DFT results

Within DFT-r2SCAN, monoclinic Nb6C5 is found to have an E_form of -0.65 eV/atom.

Within DFT-r2SCAN, Mn5Al [P2/m] is found to have an E_form of -0.10 eV/atom.

Hf3ZrO8 [P1] was studied in DFT-r2SCAN, where its E_form equals -3.77 eV/atom.

Ho5BTe4 [C2/m] was studied in DFT-r2SCAN, where its E_form equals -1.37 eV/atom.

NaNdO2 [R-3m] was studied in DFT-r2SCAN, where its E_form equals -2.85 eV/atom.

Within DFT-r2SCAN, K4Ge2Si3O12 [R-3c] is found to have an E_form of -2.31 eV/atom.

Within DFT-r2SCAN, YHgIn [P-62m] is found to have an E_form of -0.56 eV/atom.

Y5Tl2Te2 [Cmce] was studied in DFT-r2SCAN, where its E_form equals -0.97 eV/atom.

Within r2SCAN+rVV10, AgSnTe2 [R-3m] is found to have an E_form of -0.21 eV/atom.

Within DFT-PBEsol, Hf6Ni8Be15 [Fm-3m] is found to have an E_form of -0.42 eV/atom.

Within DFT-r2SCAN, Bi3InO6 [R-3] is found to have an E_form of -1.37 eV/atom.

ZrAl3-type MnPd3 was studied in DFT-r2SCAN, where its E_form equals -0.36 eV/atom.

rock-salt silver fluoride was studied in DFT-r2SCAN, where its E_form equals -1.15 eV/atom. When AgF (Fm-3m) is measured, the formation enthalpy is -48.5 kcal/mol (NaCl type, 298 K).

Within r2SCAN+rVV10, alpha-quartz-type aluminum phosphate is found to have an E_form of -2.89 eV/atom. As measured, it has a formation enthalpy of -1734 kJ/mol (hexagonal, 298.15 K).

InTi5N4 [P63/mmc] was studied in DFT-r2SCAN, where its E_form equals -1.65 eV/atom.

Ba4SbCl5 [Pmn2_1] was studied in DFT-r2SCAN, where its E_form equals -2.48 eV/atom.